Computed values

optB86b-vdW predicts that NiO2 (space group #63) (constrained to the CuO2 lattice) has a density of electronic states g(E) within roughly 0.2 eV on either side of the Fermi level of 0.628 states/eV per atom.
PBE+rVV10L predicts that C15 YIr2 (space group Fd-3m) (-1% biaxial strain in the (001) plane) has a density of electronic states g(E) within roughly 0.2 eV on either side of the Fermi level of 0.604 states/eV per atom.